Crystal & Case & Method & Remark & ¹¹⁵In quadrupolar coupling constant C_Q [MHz] & Asymmetry parameter η of the electric field gradient tensor \\
\hline
InGaZnO$_4$ quenched into the amorphous state at 270 K ps⁻¹ & In atom (bonded to 5 O; 2.86 Å from the defect) at an O vacancy holding two H (charge 0; as two H on metals; the missing O was bonded to 2 In and 1 Ga; nearest metals Ga at 1.8 Å, In at 2.3 Å, Zn at 2.8 Å, In at 2.9 Å and Zn at 3.5 Å) & DFT (r2SCAN) & such values missed their lab check, which had only other elements; a learned potential made the glass; includes a lasting rearrangement of the glass; the sign means little, as η is near 1 & 163 & 0.98 \\